| crystal | space group | functional | remark | result |
|---|---|---|---|---|
| NbTi₂ScN₄ | Cmmm | r2SCAN | - | mass density 5.88 g/cm3; energy above the convex hull of competing phases 105 meV/atom; cohesive energy 6.67 eV/atom; DOS at the Fermi level 0.37 per eV per atom |
| Mg₅Pb₅Ag₈Li₂S₂₀(011) slab | C2 | r²SCAN+rVV10 | may be polar | surface energy per unit area 0.54 J/m2 |